Crystal; Theory; Closest Mo separation at the energetically most favourable adsorption site [Å]; Elevation above the unadsorbed surface's outermost atom at the energetically lowest site [Å]; net atomic charge from Bader analysis at the most stable site [e]; abs(μ_spin) on the adatom (Hirshfeld, lowest site) [μB]
a single Ti adatom on Mo(110) under 3% of biaxial compression; r2SCAN+rVV10; 2.54; 2.01; 0.79; 1.16